Simulation summary

With HSE06-D3(BJ) on r2SCAN+rVV10 geometries, we obtain for the HfSSe/HfSe2 heterobilayer (HfSSe on top, ordered Se-Hf-S from the bottom) under interlayer sliding from AbC AcB to AbC BaC stacking (atomic planes listed from the bottom, A/B/C for anions, layers strained to share one in-plane unit cell) (remark: not checked against measurements) a change in the electrostatic potential jump, upper minus lower vacuum of -110.0 mV and a switchable 2D polarisation (half the magnitude of the change in vertical dipole per unit area) of 0.487 pC/m.